First-principles data

Formula  Space group  System  Theory  Remark  Result  measured
Sc$_{16}$MnAl$_{47}$  I4/mmm, no. 139  (110) surface  r²SCAN  -  surface energy 1.46 J/m²  -
LiCa7Si8Te8O48  P1  -  r2SCANh  -  density 4.54 g/cm³; energy above competing phases 44 meV/atom  -
VCr$_2$C$_2$  Cmcm, no. 63  (130) surface  r²SCAN  -  adsorption energy of H by r2SCAN -0.61 eV; adsorption energy of N by r2SCAN -0.68 eV; adsorption energy of H less that of N by r2SCAN 0.074 eV  -
Ti$_3$Zn$_3$N  Fd$\bar{3}$m, no. 227  -  r²SCAN  -  density 6.34 g/cm³; energy above competing phases -9 meV/atom; cohesive energy 4.12 eV/atom; states at Fermi level 0.72 per eV per atom  -
Cd$_{31}$FeO$_{16}$Te$_{16}$  C2, no. 5  -  r²SCAN  -  shear modulus 15 GPa; Young's modulus 42 GPa  -
MgSb2O6  P42/mnm  gap: G0W0, wavelength: 589, thickness: 500  r2SCAN with independent particles and G0W0's gap, at long wavelengths  -  long-wave refractive index by independent particles 1.85; long-wave birefringence by independent particles 0.079  refractive index 1.885 (bystromite, at 589 nm)
ZnTiNb$_2$O$_8$  C2/c, no. 15  (010) surface, on: cation  r²SCAN  -  adsorption energy of H2O on a metal or metalloid ion -1.13 eV; adsorption energy of NH3 on a metal or metalloid ion -1.30 eV; adsorption energy of H2O on a metal or metalloid ion less that of NH3 0.17 eV  -
Y$_2$Ga$_3$Al$_3$(BO$_3$)$_8$  P1, no. 1  -  HSE06  -  least vertical distance from the electrons' band to the next, near its edge, in HSE06, up to 5 eV 0.19 eV  -
CaPd$_3$Sb$_2$  C2/m, no. 12  -  r²SCAN  -  net moment 0.00 μB per atom  -
SrGaAlS$_4$  P4/nbm, no. 125  -  r2SCAN+U ΔSCF, scaled to measurement  -  estimated energy of Ce³⁺'s lowest 4f-5d absorption 3.16 eV  -
Mg$_2$In$_2$Te$_5$  P$\bar{3}$m1, no. 164  -  r²SCAN  -  bulk modulus 22 GPa  -
MgFeGaO$_4$  P4$_1$22, no. 91  -  r²SCAN  -  energy of formation -2.21 eV per atom  -
CdGa$_4$Bi$_4$S  R3m, no. 160  -  r²SCAN  -  net moment 0.00 μB per atom  -
Cl6 Na1 Rb2 Sb1  Fm-3m, #225  -  r2SCAN+rVV10  -  density 2.97 g/cm³; energy above competing phases 28 meV/atom; cohesive energy 3.13 eV/atom  -
KNa2GdBr6  R3  -  r2SCAN+rVV10  the magnetic order is undecided  largest atomic moment 6.97 μB; magnetisation 0.25 T; lead of parallel spins over the best other order 0.0 meV per magnetic atom  -
BiZn$_8$O$_5$(BO$_3$)$_2$(OH)$_3$  C2, no. 5  -  r2SCANh  -  energy of formation -1.59 eV per atom  -